First-principles data

According to RPBE on rescaled rev-vdW-DF2 geometries, subsurface B_i at the Si/Ti-terminated C54-TiSi2(131) surface (axes a < b < c, 1.4 B atoms/nm², most stable site 2.15–4.3 Å below the surface) (remark: the same calculation in rev-vdW-DF2 missed its lab check on pure metals) has an E_abs = E(host + B) − E(host) − [E(BH3, gas) − 3/2 E(H2, gas)] of -0.28 eV and an energy relative to the adsorbed state B* of 0.28 eV.
According to r2SCAN+rVV10 on rescaled rev-vdW-DF2 geometries, subsurface interstitial O in stepped Ir(211) (1.4 O/nm², most stable site at depth ≤ 2.15 Å) (remark: the same calculation in rev-vdW-DF2 missed its lab check on pure metals) has an E_abs (O reference: H2O(g) − H2(g), exothermic if < 0) of 3.65 eV and an energy relative to the adsorbed state O* of 3.89 eV.